Calculated properties

Task: estimate the r2SCAN+rVV10 result for a surface Mo atom (bonded to O and 10 Mo, and to 2 F of the adsorbate; 1.1 Å below the adsorbate-free surface's top heavy atom) beside intact adsorbed MoF6 on Mo(110), with half a layer of O in threefold hollows (2×1) (coverage 0.89 per nm²) (remark: partly dissociated, with a bond stretched by over 18%; at best metastable, as a reacted form is lower; a bond of the surface opens).
Answer: r(Mo-O) 2.07 Å, shortest Mo-Mo bond distance 2.62 Å, max. Mo-Mo bond distance 3.17 Å, shortest Mo–F bond length to the adsorbate 2.19 Å and largest Mo(surface)–F(adsorbate) bond distance 2.34 Å